DFT results

compound & symmetry & system & functional & formation energy [eV] \\
\hline
Mg2ScAu4Al & R-3m & neutral Sc vacancy, 32-atom cell, from the pure elements & PET-MAD-S 1.6 (machine-learned potential) & 2.44 \\
monoclinic In$_{4}$ZnCdO$_{8}$ & C2/m & neutral vacancy on the In sublattice (V$_\text{In}$) (6-fold site), 28-atom cell, chemical potentials of the pure elements & MACE-MPA-0 (machine-learned potential) & 7.53 \\